r2SCAN meta-GGA gives a Co3PdNi(010) slab (Cmcm) (slab thickness = 11.2 Å) a magnetic moment of 1.33 μB/atom. DFT (PBEsol) gives the (110) surface of MgNiN (P4/mmm) (6.6 Å film) (remark: doubtful) a magnetic moment of 0.04 μB/atom. WC gives Co6CuAg (Pmm2) a magnetic moment of 1.29 μB/atom. HSE12 predicts that TiMoAl4 (Imma) has a magnetic moment of 0.10 μB/atom. DFT (PBEsol) predicts that Co2Pt3Cu7 (Cmmm) has a magnetic moment of 0.33 μB/atom. DFT (PBEsol) gives a FeRhCoGa(110) slab (F-43m) (slab thickness = 4.1 Å) a magnetic moment of 1.16 μB/atom. BEEF-vdW predicts that Ti3Pd2PtIn3 (P-62m) has a magnetic moment of 0.21 μB/atom. HISS predicts that a V2FePt3(010) slab (Cmmm) (slab thickness = 5.7 Å) (remark: not the ground state) has a magnetic moment of 1.58 μB/atom. In experiments on Mn3Ge (D0_22, I4/mmm), the saturation moment per atom is 0.23 μB (298 K, composition Mn3.4Ge). r2SCAN meta-GGA gives Mn3Ge (Fm-3m) (remark: doubtful: the cells may be in different spin or electronic states, so their differences needn't come from the stated change) a magnetic moment of 1.79 μB/atom. r2SCAN+rVV10 predicts that a CrMnSb2O8(100) slab (Cmmm) (slab thickness = 9.6 Å) (remark: not the ground state) has a magnetic moment of 0.48 μB/atom. PBEsol+SOC gives a CrFe3Sb4(10-10) slab (P-3m1) (slab thickness = 3.4 Å) a magnetic moment of 1.36 μB/atom. WC gives CsCrTe2 (C2/m) a magnetic moment of 0.75 μB/atom. HSE06 hybrid DFT predicts that the (110) surface of MnRuCoGa (F-43m) (6.1 Å film) has a magnetic moment of 1.34 μB/atom. DFT (PBEsol) gives Co2PtNi3Al6 (P2/m) a magnetic moment of 0.09 μB/atom. HSE06 hybrid DFT predicts that the (001) surface of RuInO4 (P2/c) (5.2 Å film) (remark: not the ground state) has a magnetic moment of 0.17 μB/atom. HSE06 hybrid DFT predicts that a (110) slab of HfFeRhAl (thickness ~9 Å, In replacing the outermost Al atoms) has a magnetic moment of 0.26 μB/atom. r2SCAN+rVV10 predicts that a Cs4RuO4(010) slab (C2/m) (slab thickness = 6.6 Å) has a magnetic moment of 0.22 μB/atom. DFT (PBEsol) predicts that an YVGe(100) slab (P4/nmm) (slab thickness = 5.8 Å) has a magnetic moment of 0.13 μB/atom. GAM gives NaSmSe2 (R-3m) a magnetic moment of 1.25 μB/atom. DFT (PBEsol) gives MnFeAlB2 (C2/m) a magnetic moment of 0.39 μB/atom. optB86b-vdW+U gives Tl2VF6 (Fm-3m) a magnetic moment of 0.11 μB/atom. HSE03 predicts that Fe3Al4 (C2/m) has a magnetic moment of 0.92 μB/atom. TM gives Sr2IrCo (R3m) a magnetic moment of 0.40 μB/atom. HSE06 hybrid DFT gives the (10-11) surface of IrCo (R-3m) (9.1 Å film) (remark: doubtful: the cells may differ in a second way, such as a distortion that only some of them made, so their differences needn't come from the stated change) a magnetic moment of 1.04 μB/atom.